Computed values

1. VCu₃Te₂S₂ (space group Cmm2), at 300 K: r²SCAN 100 × F_cubic/F_harmonic at classical thermal displacements 20, four-phonon scattering as a percentage of all scattering of heat-carrying phonons 13, off-diagonal contribution to lattice thermal conductivity in percent 1
2. Ca4SbNTe (space group Cmcm), at 300 K: r2SCAN+rVV10 100 × F_cubic/F_harmonic at classical thermal displacements 16, four-phonon scattering as a percentage of all scattering of heat-carrying phonons 7, off-diagonal contribution to lattice thermal conductivity in percent 5
3. Na3Co(CO3)2Cl (space group Fd-3), at 300 K: r2SCAN+U 100 × F_cubic/F_harmonic at classical thermal displacements 14, four-phonon scattering as a percentage of all scattering of heat-carrying phonons 11, off-diagonal contribution to lattice thermal conductivity in percent 38
4. Ti₂CuO₅ (space group C2/c), at 300 K: r²SCAN 100 × F_cubic/F_harmonic at classical thermal displacements 15, four-phonon scattering as a percentage of all scattering of heat-carrying phonons 8, off-diagonal contribution to lattice thermal conductivity in percent 15